First-principles data

Q: What does HSE06+rVV10 on r²SCAN+rVV10 geometries give for one cesium atom on an unsupported, defect-free hexagonal bilayer of SiO2 (remark: not checked against measurements)?
A: The through-sheet diffusion barrier from where the atom lands is 2.83 eV.

Q: What does binary-encounter-Bethe (BEB) theory on Hartree-Fock orbitals with an ωB97M-V threshold give for gaseous WF4(OH) (name: tetrafluoro(hydroxo)tungsten) (remark: not checked against measurements; Hartree-Fock's electronic state may differ from DFT's)?
A: The total ionization cross section at an incident electron energy of 70 eV is 7.95 Å², the total ionization cross section at an incident electron energy of 100 eV is 8.68 Å², the total ionization cross section at an incident electron energy of 200 eV is 8.12 Å², the total ionization cross section at an incident electron energy of 500 eV is 5.44 Å² and the total ionization cross section at an incident electron energy of 1000 eV is 3.48 Å².

Task: estimate the ωB97X-D3(BJ) result for gaseous SeMe(vinyl)⁺ (doublet, cation of: methyl(vinyl)selenium).
Answer: zero-point energy correction 2.179 eV

Q: What does r²SCAN on r²SCAN+rVV10 geometries give for a Pbcn ZrO2 (101) slab in vacuum (3 cation layers) (indexed on a 5.0 × 5.6 × 5.2 Å cell, bare) (remark: not checked against measurements; the Pbcn crystal isn't quite a minimum; the film left that phase as it relaxed, and what it became depends on the search)?
A: The slab energy in excess of the bulk crystal divided by the total area of both surfaces is 1.236 J m⁻², the energy measured from that of the bulk P21/c monoclinic structure is 1168.9 meV per cation and the size of the vacuum-level shift from one face to the other is 0.07 eV.

Q: What does rev-vdW-DF2//r²SCAN+rVV10 give for the reaction MoCl5 → MoCl4* + Cl* at a full inhibitor layer of 3-hexyne (bound by hexyne → C6H9* + ½ H2; 3.4 per nm²), less one molecule per cell, on Co (0001), bare (1.47 nm² cell) (remark: not checked against measurements; its electronic state is in doubt)?
A: The reaction energy before product desorption, relative to the separated reactants is -2.36 eV.

Task: estimate the DD-PBE0 on r²SCAN geometries result for an interstitial Ga impurity in carbon-doped silicon oxide (SiCOH) with 2 CH3 per 3 Si (Fermi level at mid-gap) (remark: not checked against measurements; the glass is a bond-switching model).
Answer: most stable charge state 1 e

Q: What does r2SCAN give for an In atom (bonded to 5 O; to 6 O without the defect; 2.24 Å from the defect) at an O vacancy (charge +2; the missing O was bonded to 2 In and 2 Zn; nearest metals In at 2.2 Å, Zn at 2.3 Å, Zn at 2.4 Å, In at 2.5 Å and In at 3.4 Å) in amorphous In-Ga-Zn-O (In:Ga:Zn = 4:2:3) (remark: such values missed their lab check, which had only other elements; a learned potential made the glass)?
A: The quadrupole coupling constant C_Q of ¹¹⁵In is -254 MHz and the asymmetry parameter η of the electric field gradient tensor is 0.43.

Task: estimate the PBEsol result for PtHg4 (space group Im-3m) (r2SCAN structure).
Answer: ballistic conductance per unit area across the (001) plane 0.223 ×10¹⁵ S/m², ballistic conductance per unit area across the (110) plane 0.226 ×10¹⁵ S/m² and ballistic conductance per unit area across the (111) plane 0.236 ×10¹⁵ S/m²

Task: estimate the r²SCAN with spin–orbit coupling + Boltzmann transport with a constant mean free path result for Ru9Zn7Sb8 (space group Fm-3m) (r2SCAN structure) (remark: the same calculation in r2SCAN missed its lab check; the mean Hall coefficient's sign depends on the scattering that is assumed).
Answer: ordinary low-field Hall coefficient RH at 295 K (negative for electrons) 2.45 ×10⁻¹⁰ m³/C

Q: What does HISS give for interstitial H in wurtzite AlN (space group P63mc) (net spin 1 μB at charge 0 and 0 μB at charge -1) (remark: one charge is never the lowest (negative U); such values missed their lab check)?
A: The structural relaxation energy of the q = 0 state from the atomic positions of the q = -1 state is 1.36 eV, the SHR in charge state 0, from the geometry of charge state -1 is 20, the accepting-mode phonon energy ħΩ for charge state 0, along the 0/-1 configuration coordinate is 64 meV, the structural relaxation energy of the q = -1 state from the atomic positions of the q = 0 state is 1.60 eV, the SHR in charge state -1, from the geometry of charge state 0 is 21 and the accepting-mode phonon energy ħΩ for charge state -1, along the 0/-1 configuration coordinate is 72 meV.

Q: What does CCSD(T)//ωB97X-D3(BJ) give for the gas-phase electron–MnI(CO) collision process yielding the Mn(CO)⁺ fragment ion, a neutral I atom and 2 free electrons (remark: not checked against measurements; spin-contaminated)?
A: The reaction threshold energy from thermochemistry at 0 K is 9.48 eV.

Task: estimate the transition-state theory on r²SCAN+rVV10 result for the reaction Al-O + CH3OH → Al-OCH3 + H-O of one molecule with one Al-O bond in Al2O3 in the amorphous state (at one 1.91 Å bond picked as typical, with the attacked Al bonded to 5 O, and the leaving O to 4 Al at angles of 91°, 92° and 156° to the bond) (remark: not checked against measurements; a learned potential made the glass; other bonds change too; may be several orders of magnitude too high; the search is unsure in glasses with a metal; the attacked bond doesn't fully break; no tunnelling or back reaction).
Answer: log10 of the first-order rate constant in s⁻¹ at 25 °C for a molecule adjacent to the bond -10.9